At the harmonic transition-state theory on rev-vdW-DF2 level, I loss from adsorbed SiI<sub>3</sub>N(C(CH<sub>3</sub>)(NCH(CH<sub>3</sub>)<sub>2</sub>))(CH(CH<sub>3</sub>)<sub>2</sub>) to give SiI<sub>2</sub>N(C(CH<sub>3</sub>)(NCH(CH<sub>3</sub>)<sub>2</sub>))(CH(CH<sub>3</sub>)<sub>2</sub>)* and I* on the Si termination of CoSi<sub>2</sub>(111) (remark: this method missed its lab check on barriers; a lower, chelated state may have been missed) shows a log10 of the forward rate constant in s⁻¹ at 200 °C of 10.1, a log10 of the forward rate constant in s⁻¹ at 300 °C of 10.6 and a log10 of the forward rate constant in s⁻¹ at 400 °C of 11.0.
At the harmonic transition-state theory on optB88-vdW//rev-vdW-DF2 level, CH<sub>3</sub>C(O)<sub>2</sub>CHC(CH<sub>3</sub>)O* + O* → CH<sub>3</sub>C(O)<sub>2</sub>CHC(CH<sub>2</sub>)O* + OH* on Mo(110) (remark: the same calculation in rev-vdW-DF2 missed its lab check on barriers; the barrier may be too low, as DFT didn't follow the whole path) shows a log10 of the site-normalized forward rate constant in s⁻¹ at unit coverages, 200 °C of 0.2, a log10 of the site-normalized forward rate constant in s⁻¹ at unit coverages, 300 °C of 2.4, a log10 of the site-normalized forward rate constant in s⁻¹ at unit coverages, 400 °C of 3.9 and a log10 k<sub>b</sub> (s⁻¹ per site, unit coverages) at 300 °C of 8.5.
At the harmonic transition-state theory on optB88-vdW//rev-vdW-DF2 level, the reaction Ru(C2H5)Cp(CO)2* → Ru(C2H4)Cp(CO)2* + H* on Ru(0001) precovered with 3.8 NH per nm² (1.59 nm² of surface per periodic cell) (remark: the same calculation in rev-vdW-DF2 missed its lab check on clean surfaces' barriers; may be too fast, as any rise to the separated fragments isn't counted) shows a log10 of the forward rate constant in s⁻¹ at 200 °C of 3.7, a log10 of the forward rate constant in s⁻¹ at 300 °C of 5.3, a log10 of the forward rate constant in s⁻¹ at 400 °C of 6.5 and a log10 γ (reaction probability per gas-phase collision with the surface, no blocking by the layer, 300 °C) of 0.0.
According to harmonic transition-state theory on optB88-vdW//rev-vdW-DF2, the surface reaction CH<sub>3</sub>NCH<sub>2</sub>* → CH<sub>3</sub>NCH* + H* on the Ni-terminated δ-Ni<sub>2</sub>Si(100) surface (axes b < a < c) (remark: the same calculation in rev-vdW-DF2 missed its lab check on barriers) has a log10 of the forward rate constant in s⁻¹ at 200 °C of 8.0, a log10 of the forward rate constant in s⁻¹ at 300 °C of 8.7, a log10 of the forward rate constant in s⁻¹ at 400 °C of 9.2, a log10 k<sub>b</sub> (s⁻¹ per site, unit coverages) at 300 °C of 8.9 and a reactive sticking coefficient at 300 °C (log10) of 0.0.
At the harmonic transition-state theory on optB88-vdW//rev-vdW-DF2 level, the reaction acac* + HI* → Hacac* + I* on Ni(111) (Hacac: acetylacetone (enol), acac: acetylacetonate) (remark: the same calculation in rev-vdW-DF2 missed its lab check on barriers) shows a log10 of the site-normalized forward rate constant in s⁻¹ at unit coverages, 200 °C of 12.3, a log10 of the site-normalized forward rate constant in s⁻¹ at unit coverages, 300 °C of 12.4, a log10 of the site-normalized forward rate constant in s⁻¹ at unit coverages, 400 °C of 12.5 and a log10 k<sub>b</sub> (s⁻¹ per site, unit coverages) at 300 °C of 0.6.
According to harmonic transition-state theory on rev-vdW-DF2, the bond-breaking step that turns adsorbed AlH(CH<sub>3</sub>)Cl into adsorbed Al(CH<sub>3</sub>)Cl plus hydrogen adatom on Al/Sc-terminated Al<sub>3</sub>Sc(111) (remark: this method missed its lab check on barriers) has a log10 of the forward rate constant in s⁻¹ at 200 °C of 13.0, a log10 of the forward rate constant in s⁻¹ at 300 °C of 13.1, a log10 of the forward rate constant in s⁻¹ at 400 °C of 13.0, a log10 k<sub>b</sub> (s⁻¹ per site, unit coverages) at 300 °C of 9.3 and a reactive sticking coefficient at 300 °C (log10) of 0.0.
According to harmonic transition-state theory on optB88-vdW//rev-vdW-DF2, Rh(CH<sub>2</sub>CHCH<sub>2</sub>)<sub>2</sub>* + H* → Rh(CH<sub>2</sub>CHCH<sub>2</sub>)* + CH<sub>3</sub>CHCH<sub>2</sub>* on Rh(111) (remark: the same calculation in rev-vdW-DF2 missed its lab check on barriers; the saddle is only one stage's, and another may be higher; DFT didn't follow the whole path) has a log10 of the site-normalized forward rate constant in s⁻¹ at unit coverages, 200 °C of 3.4, a log10 of the site-normalized forward rate constant in s⁻¹ at unit coverages, 300 °C of 5.1, a log10 of the site-normalized forward rate constant in s⁻¹ at unit coverages, 400 °C of 6.4 and a log10 k<sub>b</sub> (s⁻¹ per site, unit coverages) at 300 °C of 6.3.
According to harmonic transition-state theory on optB88-vdW//rev-vdW-DF2, the loss of one H atom from adsorbed C<sub>2</sub>H<sub>2</sub> to the Ir(111) surface, leaving CHC* and H* (remark: the same calculation in rev-vdW-DF2 missed its lab check on barriers) has a log10 of the forward rate constant in s⁻¹ at 200 °C of -0.3, a log10 of the forward rate constant in s⁻¹ at 300 °C of 2.2, a log10 of the forward rate constant in s⁻¹ at 400 °C of 3.9, a log10 k<sub>b</sub> (s⁻¹ per site, unit coverages) at 300 °C of 5.9 and a reactive sticking coefficient at 300 °C (log10) of 0.0.
According to harmonic transition-state theory on r2SCAN+rVV10//rev-vdW-DF2, IrH(PF<sub>3</sub>)<sub>4</sub>(ads) → Ir(PF<sub>3</sub>)<sub>4</sub>(ads) + H(ads) on Si-terminated IrSi(011) (axes b < a < c) (remark: the same calculation in rev-vdW-DF2 missed its lab check on barriers; the barrier may be too low, as DFT didn't follow the whole path) has a log10 of the forward rate constant in s⁻¹ at 200 °C of 11.0, a log10 of the forward rate constant in s⁻¹ at 300 °C of 11.4, a log10 of the forward rate constant in s⁻¹ at 400 °C of 11.6, a log10 k<sub>b</sub> (s⁻¹ per site, unit coverages) at 300 °C of 5.1 and a reactive sticking coefficient at 300 °C (log10) of 0.0.
According to harmonic transition-state theory on rev-vdW-DF2, the reaction cyclo[CH2CH2CH2CHCHCH]* → chd* + H* on Al-terminated Al3Ti(110) (chd: 1,3-cyclohexadiene) (remark: this method missed its lab check on barriers) has a log10 of the forward rate constant in s⁻¹ at 200 °C of 2.2, a log10 of the forward rate constant in s⁻¹ at 300 °C of 4.1, a log10 of the forward rate constant in s⁻¹ at 400 °C of 5.5 and a log10 k<sub>b</sub> (s⁻¹ per site, unit coverages) at 300 °C of 8.2.
According to harmonic transition-state theory on optB88-vdW//rev-vdW-DF2, cleavage of bromine from surface-bound SiBr<sub>3</sub>I, with SiBr<sub>2</sub>I and Br both staying adsorbed, on Mo<sub>3</sub>Si(110) terminated by silicon (remark: the same calculation in rev-vdW-DF2 missed its lab check on barriers; DFT didn't follow the whole path) has a log10 of the forward rate constant in s⁻¹ at 200 °C of 12.2, a log10 of the forward rate constant in s⁻¹ at 300 °C of 12.3, a log10 of the forward rate constant in s⁻¹ at 400 °C of 12.3, a log10 k<sub>b</sub> (s⁻¹ per site, unit coverages) at 300 °C of -1.9 and a reactive sticking coefficient at 300 °C (log10) of 0.0.
According to harmonic transition-state theory on RPBE//rev-vdW-DF2, Al(CH<sub>3</sub>)I(ads) → Al(CH<sub>3</sub>)(ads) + I(ads) on Al-terminated γ-TiAl(110) has a log10 of the forward rate constant in s⁻¹ at 200 °C of 12.0, a log10 of the forward rate constant in s⁻¹ at 300 °C of 12.1, a log10 of the forward rate constant in s⁻¹ at 400 °C of 12.1 and a log10 k<sub>b</sub> (s⁻¹ per site, unit coverages) at 300 °C of 11.2.
At the harmonic transition-state theory on RPBE//rev-vdW-DF2 level, the loss of one H atom from adsorbed CH<sub>3</sub>CHOH to the Cu(111) surface, leaving CH<sub>2</sub>CHOH* and H* shows a log10 of the forward rate constant in s⁻¹ at 200 °C of 8.6, a log10 of the forward rate constant in s⁻¹ at 300 °C of 9.6, a log10 of the forward rate constant in s⁻¹ at 400 °C of 10.3 and a log10 k<sub>b</sub> (s⁻¹ per site, unit coverages) at 300 °C of 7.9.
According to harmonic transition-state theory on optB88-vdW//rev-vdW-DF2, the dissociation of adsorbed PO into adsorbed O and P on Al/Ni-terminated NiAl(110) (remark: the same calculation in rev-vdW-DF2 missed its lab check on barriers) has a log10 of the forward rate constant in s⁻¹ at 200 °C of 10.8, a log10 of the forward rate constant in s⁻¹ at 300 °C of 11.2, a log10 of the forward rate constant in s⁻¹ at 400 °C of 11.4 and a log10 k<sub>b</sub> (s⁻¹ per site, unit coverages) at 300 °C of 3.5.
At the harmonic transition-state theory on RPBE//rev-vdW-DF2 level, the surface reaction SiH<sub>2</sub>I_ads → SiH<sub>2</sub>_ads + I_ads on NiSi(010) terminated by both Ni and Si atoms (axis convention b < a < c) shows a log10 of the forward rate constant in s⁻¹ at 200 °C of 10.2, a log10 of the forward rate constant in s⁻¹ at 300 °C of 10.6, a log10 of the forward rate constant in s⁻¹ at 400 °C of 10.8 and a log10 k<sub>b</sub> (s⁻¹ per site, unit coverages) at 300 °C of 4.2.
According to harmonic transition-state theory on r2SCAN+rVV10//rev-vdW-DF2, SiClN(C(CH<sub>3</sub>)(NCH<sub>3</sub>))(CH<sub>3</sub>)* → SiN(C(CH<sub>3</sub>)(NCH<sub>3</sub>))(CH<sub>3</sub>)* + Cl* on the Ru/Si-terminated (110) surface of CsCl-type RuSi (remark: the same calculation in rev-vdW-DF2 missed its lab check on barriers; the surface itself rearranges) has a log10 of the forward rate constant in s⁻¹ at 200 °C of 1.4, a log10 of the forward rate constant in s⁻¹ at 300 °C of 3.4 and a log10 of the forward rate constant in s⁻¹ at 400 °C of 4.8.